Simulation summary

| Compound | Case | Functional | Remark | Vacancy-mechanism activation energy referenced to Ru self-diffusion, ΔEm − Eb with Eb positive for attraction [eV] |
|---|---|---|---|---|
| In on Ru's site in amorphous Ru50Ta50 | mean over sites | RPBE on r2SCAN geometries | the same calculation in r2SCAN missed its lab check; a learned potential made the glass; only 1 site gave a value; sites were chosen for an easy hop of the host's atom | -0.77 |